We ran DFT-PBEsol on a neutral Si self-interstitial (Si_{i}) in tetragonal Ca2TiPt3Si4 (space group P-4m2, No. 115) (30-atom supercell, referenced to the pure elements) and found that its E_f is 1.62 eV.